DFT results

Within rMS-RPBEl, monoclinic ZrTe2S (P21/m) (remark: doubtful: it includes the strain energy of another functional's geometry) is found to have a ΔH_mix relative to ZrS3 (P21/m) and ZrTe3 (P21/m) of 34.12 meV/atom.